First-principles data

Within DFT-r2SCAN, low-density a-InGaZnO₄ (5.53 g/cm³) with interstitial H (q = -1, H attached to an O that binds In at 2.10 Å and 2.23 Å, with the second-nearest O 1.94 Å from H) (remark: a learned potential made the glass; this method's wavenumbers just missed their lab check) is found to have an ω(O-H), harmonic stretch of 3564 1/cm, an oxygen–hydrogen bond length of 0.974 Å and a Bader charge of the hydrogen atom of 0.59 e.